When Si2H6 adsorbate on a clean CoSi2(111) substrate ending in a Si/Co/Si trilayer (coverage 0.91 per nm², reacted: split into SiH3 (on Co) and SiH3 (on Co and Si), 1 Si-Si bond opened) is calculated with r2SCAN+rVV10 (remark: not checked against measurements; other products may be lower), the reactive chemisorption energy, gas-phase reference (negative = exothermic) is -2.40 eV.
When HfCl4 adsorbed on bare Si(111), with adatoms and rest atoms (2×2) (coverage 0.65 per nm², reacted: split into HfCl3 (on Si) and Cl (on Si), 1 Hf-Cl bond opened) is calculated with HSE06-D3//r2SCAN+rVV10 (remark: the same calculation in r2SCAN+rVV10 missed its lab check; other products may be lower), the reactive chemisorption energy, gas-phase reference (negative = exothermic) is -1.93 eV.
When SiH3(NMe2) adsorbed on fluorinated wurtzite ZnO(10-10), with 11.9 F per nm² (coverage 0.75 per nm², reacted: split into SiC2H8N (on O) and H (on Zn), 1 Si-H bond opened) is calculated with rev-vdW-DF2//r2SCAN+rVV10 (remark: not checked against measurements; the surface is metastable, as it has a lower form; other products may be lower), the reactive chemisorption energy, gas-phase reference (negative = exothermic) is -1.28 eV.
We ran HSE06-D3//r2SCAN+rVV10 on Al(CH3)3 on a clean GaN(10-10) slab (coverage 1.01 per nm², reacted: split into AlCH3 (on Ga and N) and 2 × CH3 (on Ga), 2 Al-C bonds opened) (remark: not checked against measurements; counts from the monomer, though the vapour can be largely dimers; other products may be lower) and found that its reactive chemisorption energy, gas-phase reference (negative = exothermic) is -3.57 eV.
We ran ωB97M-V//r2SCAN+rVV10 on H2O2 on an unpassivated Si0.5Ge0.5(100) film surface, buckled dimers, primitive (2×2) reconstruction (coverage 0.82 per nm², reacted: split into OH (on Ge and Si) and OH (on Si), 1 O-O bond opened) (remark: the same calculation in r2SCAN+rVV10 missed its lab check; one random arrangement of the alloy; other products may be lower) and found that its reactive chemisorption energy, gas-phase reference (negative = exothermic) is -6.45 eV.
When MoCl5 on bare NiSi(010), Miller indices referred to the Pnma cell with b as the short axis (coverage 0.89 per nm², reacted: split into MoCl4 (on Ni and Si) and Cl (on Si), 1 Mo-Cl bond opened) is calculated with r2SCAN+rVV10 (remark: not checked against measurements; the thin slab distorts; the surface is metastable, as it has a lower form; other products may be lower), the reactive chemisorption energy, gas-phase reference (negative = exothermic) is -5.09 eV.
When TaBr5 adsorbed on the hydroxylated α-Al2O3 (0001) surface (15.3 bridging OH nm⁻²) (coverage 0.73 per nm², reacted: TaOHBr5 (with OH from the surface, unbound)) is calculated with HSE06-D3//r2SCAN+rVV10 (remark: not checked against measurements; other products may be lower), the reactive chemisorption energy, gas-phase reference (negative = exothermic) is -1.70 eV.
We ran HSE06-D3//r2SCAN+rVV10 on SF4 on fluorinated monoclinic HfO2(-111) with 18.3 F/nm² (coverage 0.76 per nm², reacted: split into SF3 (unbound) and F (on Hf), 1 S-F bond opened) (remark: not checked against measurements; the surface is metastable, as it has a lower form; other products may be lower) and found that its reactive chemisorption energy, gas-phase reference (negative = exothermic) is -0.94 eV.